With HSE06-D3(BJ)//r2SCAN+rVV10 with a CCSD(T) cluster correction, we obtain for the etch step (*O)2(*S)SiF + HF(g) + HF(g) → (*O)2SiF2 + *SH + HF(g) (HF breaking the Si-S back bond, with a second HF as the proton's relay; S in place of one of the site's O neighbours) on α-cristobalite SiO2(101) at a single-silanol coverage of 4.9 groups/nm² (cell area 1.63 nm²) (remark: not checked against measurements) an energy change on co-adsorbing the two unreacted molecules (negative means bound) of -1.04 eV, an E(separated products) − E(separated reactants) of -0.11 eV, an energy change on forming the adsorbed products from the separated reactants of -0.31 eV and a desorption energy E_des of the volatile product of 0.20 eV.